Computed values

(110) surface of silicon with every outermost atom terminated by a single hydrogen atom, etch step H2O2(g) → H2O (near the surface, with no covalent bond to it) + O (on the site's own Si and its neighbour Si), with the surface's Si-Si parted (the first reaction of H2O2 near the Si-Si back bond of (*Si)(*SiH)2Si(OH)), 1.25 nm² slab model; r2SCAN+rVV10; ZPE correction to the activation energy from the adsorbed state -0.05 eV; ΔZPE (separated reactants → TS) 0.02 eV; zero-point energy correction to the adsorption energy prior to reaction 0.07 eV; ΔZPE_rxn (separated reactants → product) 0.08 eV
α-cristobalite SiO2(101) with 4.9 single silanols per nm², etch step (*O)3SiBr + H2O(g) → (*O)2SiBr(OH) + *OH (H2O breaking the Si-O back bond), 1.63 nm² cell; r2SCAN+rVV10; ZPE correction to the activation energy from the adsorbed state -0.08 eV; ΔZPE (separated reactants → TS) 0.01 eV; zero-point energy correction to the adsorption energy prior to reaction 0.09 eV; ΔZPE_rxn (separated reactants → product) 0.09 eV